DFT results

Nb3PdS6 (space group R-3, No. 148), (11-20) facet, film thickness 11.6 Å by HSE12s (remark: doubtful: it includes the strain energy of another functional's geometry) → γ_surf 0.26 J/m^2
RbFeSe2 (space group C2/c, No. 15), neutral vacancy on the iron sublattice, supercell size: 32 atoms by DFT (PBEsol) → total spin magnetic moment of the cell 2 μB, max. atomic spin moment ms 2.761 μB